DFT results

Q³ α-cristobalite SiO2(101) surface (4.9 SiOH nm⁻²), band of the rock of CH3 bonded to N (mixed with the antisymmetric deformation of CH3 bonded to N; the highest in wavenumber of 3 such; 2 modes per cell) at the reacting site after the step O-Mo(NMe2)3* → O-MoH(NMe2)2* + MeN=CH2 (earlier: Mo(NMe2)4 binds at O-H and loses NMe2 as HNMe2), computational cell 1.6 nm² in area / r²SCAN+rVV10 (remark: such values missed their lab check in r2SCAN+rVV10; the product may have lower forms) / intensity-weighted average harmonic wavenumber: 1277 cm-1
hydroxylated monoclinic HfO2 (-111) facet with 2.3 terminal OH and 2.3 μ-OH groups per nm², C atom (bonded to 3 H and Si; one of 3 alike) of intact adsorbed SiMe3(OH), adsorbate coverage of 0.76 per nm² / PBEsol ΔSCF on r²SCAN+rVV10 geometries (remark: its lab check passed, but had no case like this) / BE(C 1s) relative to E_vac of the surface prior to adsorption (single-line experimental calibration): 289.39 eV